4H-SiC, N interstitial adjacent to a S substitutional on C, 4H polytype, charge 0, spin 1/2, on the hexagonal site of C, about C1 symmetry, nucleus: C with 4 Si at 1.84 to 1.90 Å, 1.88 Å from the atom with the most spin / HSE06 (remark: this charge is never the stable one) / ¹³C isotropic hyperfine parameter a_iso 62.0 MHz / anisotropic ¹³C HFC A_aniso (A∥ = A_iso + 2A_aniso) 2.93 MHz / N↑ − N↓ in the atom's Voronoi cell 0.042 electrons / s-orbital spin population in the atom's PAW sphere 0.009 electrons / p-projected spin magnetization within the atom's PAW sphere 0.014 electrons
C in Fd3̄m, Mo on a lattice site, charge 0, spin 1, about Td symmetry, nucleus: C with 4 C at 1.52 to 1.55 Å, 3.93 Å from the atom with the most spin, mean of 12 alike / DD-PBE0 on HSE06 geometries / ¹³C isotropic hyperfine parameter a_iso 1.35 MHz / anisotropic ¹³C HFC A_aniso (A∥ = A_iso + 2A_aniso) 0.43 MHz / N↑ − N↓ in the atom's Voronoi cell 0.003 electrons